With DD-PBE0 on HSE06 geometries, we obtain for a Zr-for-Hf substitution adjacent to a W-for-Hf substitution (Zr_{Hf}–W_{Hf}) in monoclinic hafnium dioxide (charge 0, spin 1, about C1 symmetry, nucleus: Hf with 7 O at 2.04 to 2.25 Å, 3.41 Å from the atom with the most spin) (remark: hardly checked against measurements for such a metal; the isotropic part lacks core polarization) a ¹⁷⁷Hf isotropic hyperfine parameter a_iso of 8.58 MHz and a ¹⁷⁷Hf dipolar HFC A_dip (A∥ = A_iso + 2A_dip) of 0.29 MHz.